Calculated properties

Within r²SCAN+D4, ordered As2Te1.5Se1.5 (10-14) (space group R3m) is found to have a specific surface energy of 0.32 J/m².
Within G₀W₀@r²SCAN, Li6Cd3In (space group P21/m) is found to have a τ_e at 2 eV (G₀W₀) of 6.6 fs, an electron inelastic mean free path λ at 2 eV in the G0W0 approximation of 5.6 nm, an electron inelastic mean free path λ at 5 eV in the G0W0 approximation of 1.29 nm, a G0W0 quasiparticle lifetime of holes 2 eV below the Fermi level of 4.2 fs and a G0W0 hole inelastic mean free path at 2 eV of 2.3 nm.
Li3PrS3 (space group R-3) was studied in r²SCAN (remark: 4f levels left out), where its theoretical band-gap energy equals 3.13 eV.
Within r²SCAN+U, 1:2 ordered perovskite Ba3CoTa2O9 is found to have a modulus of elasticity in shear of 80 GPa and a Young's modulus of 203 GPa.
Sc2MoO6 (space group P321) (temperature: 900, bands: hse06, carriers: electrons, doping: 19) was studied in AMSET without the carriers' screening of phonons (r²SCAN's bands fitted to HSE06's, with spin-orbit coupling), where its Seebeck coefficient calculated with AMSET at 900 K and an electron concentration of 10¹⁹ cm⁻³ equals -477 μV/K, its AMSET power factor at 900 K and optimal electron doping equals 0.9 μW/(cm K²), its AMSET power factor at 900 K and optimal electron doping along the most favourable axis equals 1.3 μW/(cm K²), its thermoelectric power factor (PF) anisotropy ratio, best/worst axis, with electron doping optimised for the best axis (AMSET, T = 900 K) equals 1.9 and its peak dimensionless figure of merit for electron carriers at 900 K with an assumed phonon thermal conductivity κ_ph equals 0.08.
Within r²SCAN+rVV10, Ag5SbS4 (space group Cc) is found to have a total magnetic moment per atom of 0.00 μB/atom.
Within r²SCAN, SrRh2P2 (space group I4/mmm) is found to have a bulk modulus B of 95 GPa.
Within r²SCAN, HfZrSb (space group Pnma) is found to have a bulk modulus B of 121 GPa.